Calculated properties

formula	space group	system	method	remark	result
(11-20) MgSc4PdCu2 surface	R-3m, #166	t_film = 4.7 Å	r²SCAN+D3(BJ)	-	density of states within about 0.2 eV of the Fermi energy 0.937 states/eV per atom
Mg3Ga	-	(111) film, about 12 Å thick, with Sn for the outermost Ga	MVS	doubtful: the run may have ended in a false, metastable or unconverged electronic or spin state	density of states within about 0.2 eV of the Fermi energy 0.330 states/eV per atom
CoGa2Al6	P-62m, #189	-	DFT (r2SCAN)	-	density of states within about 0.2 eV of the Fermi energy 0.245 states/eV per atom
(110) WRu3CoSi5 surface	P4mm, #99	t_film = 4.1 Å	HISS	-	density of states within about 0.2 eV of the Fermi energy 0.369 states/eV per atom
(11-20) LaGa2Ge2 surface	P-3m1, #164	t_film = 8.8 Å	BEEF-vdW	-	density of states within about 0.2 eV of the Fermi energy 0.570 states/eV per atom
Cu2SnP2	P-3m1, #164	-	DFT (LDA)	-	density of states within about 0.2 eV of the Fermi energy 0.430 states/eV per atom
(101) Pt4GaSn surface	P4/mmm, #123	t_film = 13.7 Å	DFT (r2SCAN)	doubtful	density of states within about 0.2 eV of the Fermi energy 0.418 states/eV per atom
(0001) Sr2PtSn6 surface	P-3m1, #164	t_film = 18.0 Å	DFT (PBEsol)	doubtful: the cells may differ in a second way, such as a distortion that only some of them made, so their differences needn't come from the stated change	density of states within about 0.2 eV of the Fermi energy 0.599 states/eV per atom
SrCa2Ga2	I4/mmm	(100) surface, 9.7 Å film	HSEsol	-	density of states within about 0.2 eV of the Fermi energy 0.609 states/eV per atom
YZr4Ru5	P4/mmm, #123	-	r²SCAN+rVV10	-	density of states within about 0.2 eV of the Fermi energy 0.262 states/eV per atom
LaRuCoB2	I-4m2, #119	-	r²SCAN+rVV10	-	density of states within about 0.2 eV of the Fermi energy 0.292 states/eV per atom
(101) Sr2Ag surface	I4/mcm, #140	t_film = 7.9 Å	v2-sregTM	-	density of states within about 0.2 eV of the Fermi energy 0.761 states/eV per atom
(110) TiAu3Zn2 surface	P4/mmm, #123	t_film = 8.6 Å	WC	-	density of states within about 0.2 eV of the Fermi energy 0.540 states/eV per atom; maximum site-projected spin moment 1.234 μB
MoPt5	-	(010)-oriented slab, around 12 Å in thickness	DFT (LDA)	-	density of states within about 0.2 eV of the Fermi energy 1.261 states/eV per atom
Ca3Pd2	P4/mbm	-	hybrid DFT (HSE06)	-	density of states within about 0.2 eV of the Fermi energy 0.344 states/eV per atom
TaCoAl2	P4/mmm, #123	-	DFT (r2SCAN)	-	density of states within about 0.2 eV of the Fermi energy 0.416 states/eV per atom; mean magnitude of the group velocity on the Fermi surface 3.591 10⁵ m/s
(110) Ta3VW4 surface	P4/mmm, #123	t_film = 11.2 Å	DFT (PBEsol)	doubtful	density of states within about 0.2 eV of the Fermi energy 0.862 states/eV per atom
Au3Ag2In	P-6m2	(11-20) surface, 7.4 Å film	DFT (r2SCAN)	-	density of states within about 0.2 eV of the Fermi energy 0.320 states/eV per atom
(010) Mg2CuNiGe2 surface	Ibam, #72	t_film = 12.3 Å	DFT (r2SCAN)	-	density of states within about 0.2 eV of the Fermi energy 0.534 states/eV per atom
Ni3Si	I4/mmm	(100) surface, 7.0 Å film	TASK	-	density of states within about 0.2 eV of the Fermi energy 0.927 states/eV per atom
Si4C	I41/amd	(110) surface, 9.9 Å film	hybrid DFT (HSE06)	-	density of states within about 0.2 eV of the Fermi energy 0.163 states/eV per atom
(100) Zr2Zn3 surface	Fdd2, #43	t_film = 4.6 Å	optPBE-vdW	-	density of states within about 0.2 eV of the Fermi energy 0.931 states/eV per atom
(11-20) PdNi5 surface	P-6m2, #187	t_film = 6.3 Å	DFT (r2SCAN)	-	density of states within about 0.2 eV of the Fermi energy 0.855 states/eV per atom; spin polarisation in the vicinity of the Fermi level -65.95 %; maximum site-projected spin moment 0.967 μB
(11-20) MgLaPdAg surface	R3m, #160	t_film = 4.6 Å	DFT (r2SCAN)	-	density of states within about 0.2 eV of the Fermi energy 0.453 states/eV per atom